Zn2SeS (P-4m2), (112) surface
functional: DFT-r2SCAN
adsorption energy of intact H2 (r²SCAN): -0.06 eV

Mg2Te3Zn (Cmc2_1)
functional: r2SCAN+rVV10
density ρ: 4.35 g/cm³
formation energy ΔE_cp relative to the most competing phases: 14 meV atom⁻¹
cohesive energy per atom: 2.99 eV atom⁻¹